Computed values

| crystal | symmetry | system | method | result | experiment |
|---|---|---|---|---|---|
| LaNiGa3 | I4mm | - | r2SCAN | theoretical density 7.21 g/cm3; energy relative to competing phases -6 meV/atom; cohesive energy 4.09 eV atom⁻¹; total density of states (TDOS) at EF 0.46 per eV per atom | - |
| Cs5GdO4 | Pbca | - | r2SCAN | theoretical density 5.10 g/cm3; energy relative to competing phases 42 meV/atom; cohesive energy 3.63 eV atom⁻¹ | - |
| LuOI | P4/nmm | - | rev-vdW-DF2 | theoretical density 7.74 g/cm3 | - |
| Tl2ZnF4 | C2/m | - | r2SCAN | theoretical density 8.01 g/cm3; cohesive energy 3.48 eV atom⁻¹ | - |
| Pa3Bi | I4/mmm | - | r2SCAN+rVV10 | theoretical density 15.02 g/cm3; cohesive energy 5.86 eV atom⁻¹; total density of states (TDOS) at EF 1.45 per eV per atom | - |
| TlCl | Pm-3m | - | r2SCAN+rVV10 | theoretical density 7.29 g/cm3; energy relative to competing phases -215 meV/atom; cohesive energy 3.05 eV atom⁻¹ | density 7.02 g/cm³, cohesive energy 2.6 eV per atom |
| RbLaPt4 | R-3m | - | r2SCAN+rVV10 | theoretical density 13.78 g/cm3; energy relative to competing phases 18 meV/atom; cohesive energy 5.65 eV atom⁻¹; total density of states (TDOS) at EF 0.52 per eV per atom | - |
| K2MoO4 | P21/c | - | r2SCAN | theoretical density 3.08 g/cm3; energy relative to competing phases 10 meV/atom; cohesive energy 4.94 eV atom⁻¹ | K2MoO4 (monoclinic, C2/m): density 3.105 g/cm³ (X-ray powder diffraction) |
| RbAlP2O6F2 | P-3m1 | - | r2SCAN | theoretical density 3.01 g/cm3; energy relative to competing phases -4 meV/atom; cohesive energy 5.31 eV atom⁻¹ | - |
| YMg2 | P4/nmm | - | r2SCAN | theoretical density 2.91 g/cm3; energy relative to competing phases 63 meV/atom; cohesive energy 2.56 eV atom⁻¹; total density of states (TDOS) at EF 0.49 per eV per atom | - |
| Y3Co2 | Pnnm | - | r2SCAN+rVV10 | theoretical density 5.59 g/cm3; energy relative to competing phases 52 meV/atom; cohesive energy 4.63 eV atom⁻¹; total density of states (TDOS) at EF 0.76 per eV per atom | density 5.58 g/cm³ (single crystal, X-ray density, X-ray diffraction) |
| Cd2SbO2(PO4) | Cmc21 | - | r2SCAN | theoretical density 5.76 g/cm3; cohesive energy 4.33 eV atom⁻¹ | - |
| TlBiCl6 | C2/m | - | vdW-DF3-opt2 | theoretical density 4.60 g/cm3 | - |
| LaThAu | Pnma | no spin | r2SCAN+rVV10 | theoretical density 10.79 g/cm3; cohesive energy 5.26 eV atom⁻¹; total density of states (TDOS) at EF 1.129 per eV per atom | - |
| Mg4Rh3PtGa | Amm2 | - | r2SCAN | theoretical density 8.14 g/cm3; energy relative to competing phases 27 meV/atom; cohesive energy 4.18 eV atom⁻¹; total density of states (TDOS) at EF 0.28 per eV per atom | - |
| PaOs | Pm-3m | - | PBE | theoretical density 17.13 g/cm3; energy relative to competing phases 120 meV/atom; cohesive energy 7.85 eV atom⁻¹; total density of states (TDOS) at EF 1.60 per eV per atom | - |
| ThCuP2 | P4/nmm | - | r2SCAN | theoretical density 8.06 g/cm3; energy relative to competing phases 63 meV/atom; cohesive energy 5.14 eV atom⁻¹; total density of states (TDOS) at EF 0.19 per eV per atom | - |
| LiCaPtSb | F-43m | - | r2SCAN | theoretical density 7.92 g/cm3; cohesive energy 3.83 eV atom⁻¹; total density of states (TDOS) at EF 0.02 per eV per atom | - |
| NbBrCl | F-43m | - | r2SCAN | theoretical density 5.20 g/cm3; energy relative to competing phases 72 meV/atom; cohesive energy 4.20 eV atom⁻¹ | - |
| Rb2In2S5 | C2/c | - | r2SCAN+rVV10 | theoretical density 3.37 g/cm3; cohesive energy 3.43 eV atom⁻¹ | - |
| AcSe | Fm-3m | - | PBE | theoretical density 8.06 g/cm3; energy relative to competing phases -139 meV/atom; cohesive energy 5.02 eV atom⁻¹; total density of states (TDOS) at EF 0.62 per eV per atom | - |
| AsTe3 | P2/m | without spin polarization | r2SCAN+rVV10 | theoretical density 5.92 g/cm3; cohesive energy 2.56 eV atom⁻¹ | - |
| Pt2Si | I4/mmm | - | r2SCAN | theoretical density 14.99 g/cm3; cohesive energy 6.11 eV atom⁻¹; total density of states (TDOS) at EF 0.23 per eV per atom | density 15.196 g/cm³ (α, ZrH2 type, at 34 at.% Si, X-ray density) |
| Y2SiI | P-3m1 | - | r2SCAN | theoretical density 4.70 g/cm3; cohesive energy 4.50 eV atom⁻¹; total density of states (TDOS) at EF 0.545 per eV per atom | - |